Computed values

According to DFT-r2SCAN, CrEr3S6 [Pnnm] has a rms displacement at 298 K (S, a) of 0.080 Å, a rms displacement at 298 K (S, b) of 0.077 Å and a rms displacement at 298 K (S, c) of 0.076 Å.